First-principles data

B2GP-PLYP-D3(BJ)//ωB97X-D3(BJ) run on gaseous CuH(hfac), name: (hexafluoroacetylacetonato)hydridocopper (remark: not checked against measurements; the double hybrid and the other functionals disagree) finished: vertical electron affinity (VEA) = 3.14 eV, electron affinity (adiabatic) = 3.54 eV, vertical detachment energy (VDE) of the anion = 4.23 eV
PBE0-D3(BJ)//ωB97X-D3(BJ) run on gaseous CuCl(NH3), name: amminechlorocopper (remark: not checked against measurements) finished: vertical electron affinity (VEA) = 0.36 eV, electron affinity (adiabatic) = 0.40 eV, vertical detachment energy (VDE) of the anion = 0.40 eV
r²SCAN-D4//ωB97X-D3(BJ) run on gaseous Co(NO), name: nitrosylcobalt (remark: not checked against measurements; a ground state's spin is unsure; lacks the spin-orbit correction; a species has a lower electronic state than the one used) finished: vertical electron affinity (VEA) = 0.81 eV
r²SCAN-D4//ωB97X-D3(BJ) run on gaseous CdI, name: cadmium monoiodide (remark: not checked against measurements; probably a little low, as the bonds to iodine come out too short) finished: vertical electron affinity (VEA) = 2.00 eV, vertical detachment energy (VDE) of the anion = 2.55 eV
r²SCAN-D4//ωB97X-D3(BJ) run on gaseous CCl2Br2, name: dibromodichloromethane (remark: not checked against measurements) finished: vertical electron affinity (VEA) = 0.68 eV, electron affinity (adiabatic) = 1.75 eV, vertical detachment energy (VDE) of the anion = 2.83 eV
B2GP-PLYP-D3(BJ)//ωB97X-D3(BJ) run on gaseous MnMe(CO)3, name: tricarbonyl(methyl)manganese (remark: not checked against measurements; the double hybrid and the other functionals disagree; a ground state's spin is unsure; spin-contaminated) finished: vertical electron affinity (VEA) = 0.31 eV, electron affinity (adiabatic) = 0.72 eV
CCSD(T)//ωB97X-D3(BJ) run on gaseous MoCl3(NH2), name: amidotrichloromolybdenum (remark: not checked against measurements; spin-contaminated) finished: vertical electron affinity (VEA) = 1.48 eV
ωB97M-V//ωB97X-D3(BJ) run on gaseous [AlF3]2, name: aluminium trifluoride dimer (remark: not checked against measurements) finished: vertical electron affinity (VEA) = 0.01 eV, adiabatic electron affinity (AEA) for forming the rearranged anion = 1.08 eV, VDE (rearranged anion) = 3.89 eV
PBE0-D3(BJ)//ωB97X-D3(BJ) run on gaseous CoClBr2, name: dibromochlorocobalt (remark: not checked against measurements; not a one-electron transition, so may not be a spectrum's first strong band) finished: vertical electron affinity (VEA) = 4.00 eV, vertical detachment energy (VDE) of the anion = 4.64 eV
CCSD(T)//ωB97X-D3(BJ) run on gaseous AlF2Br, name: bromodifluoroaluminium (remark: not checked against measurements) finished: vertical electron affinity (VEA) = 0.19 eV, electron affinity (adiabatic) = 1.16 eV, vertical detachment energy (VDE) of the anion = 2.39 eV
B2GP-PLYP-D3(BJ)//ωB97X-D3(BJ) run on gaseous RhCp(SMe2), name: (cyclopentadienyl)(dimethyl sulfide)rhodium (remark: not checked against measurements; a ground state's spin is unsure; spin-contaminated; an electronic state is unsure) finished: vertical electron affinity (VEA) = -0.20 eV
r²SCAN-D4//ωB97X-D3(BJ) run on gaseous TaCl4I, name: tetrachloroiodotantalum (remark: not checked against measurements; probably a little low, as the bonds to iodine come out too short) finished: vertical electron affinity (VEA) = 2.20 eV, vertical detachment energy (VDE) of the anion = 2.70 eV
CCSD(T)//ωB97X-D3(BJ) run on gaseous SeI4, name: selenium tetraiodide (remark: not checked against measurements; probably a little low, as the bonds to iodine come out too short) finished: vertical electron affinity (VEA) = 2.68 eV, VDE (rearranged anion) = 3.66 eV
B2GP-PLYP-D3(BJ)//ωB97X-D3(BJ) run on gaseous FeI(CO), name: carbonyliodoiron (remark: not checked against measurements; probably a little low, as the bonds to iodine come out too short) finished: vertical electron affinity (VEA) = 0.80 eV, vertical detachment energy (VDE) of the anion = 1.20 eV
B2GP-PLYP-D3(BJ)//ωB97X-D3(BJ) run on gaseous FeCp(OH), name: (cyclopentadienyl)(hydroxo)iron (remark: not checked against measurements; spin-contaminated; an electronic state is unsure) finished: vertical electron affinity (VEA) = -0.06 eV, electron affinity (adiabatic) = 0.22 eV, vertical detachment energy (VDE) of the anion = 0.34 eV
ωB97M-V//ωB97X-D3(BJ) run on gaseous InCl2I, name: dichloroiodoindium (remark: not checked against measurements; probably a little low, as the bonds to iodine come out too short) finished: vertical electron affinity (VEA) = 1.11 eV, vertical detachment energy (VDE) of the anion = 3.34 eV